DFT results

DFT-PBEsol run on RbF2 [I4/mmm] finished: volume = 18.5 Å³ per atom
PET-MAD-S 1.6 (machine-learned potential) run on orthorhombic CaMg2Se3 [Immm] finished: Debye temperature from elastic constants = 362.3 K
DFT-PBEsol run on GaAsSSe3 [P1], on the lattice of InAsSSe3 finished: lowest q = 0 optical phonon frequency ν_opt (minus sign if imaginary) = 35.30 cm^-1
MS-PBEl run on tetragonal Cs2Li2SeTe [P4mm] finished: formation energy per atom = -1.15 eV/atom